Calculations on a Zn atom (bonded to 4 O; 2.46 Å from the defect) at interstitial H (charge +1; as a hydroxyl; nearest metals Zn at 2.3 Å, Zn at 2.5 Å, In at 2.5 Å, In at 2.6 Å and In at 2.8 Å) in glassy InGaZnO4 with r²SCAN (remark: such values missed their lab check; a learned potential made the glass) yield a quadrupole coupling C_Q of ⁶⁷Zn of -22.5 MHz and a field-gradient asymmetry η of 0.49.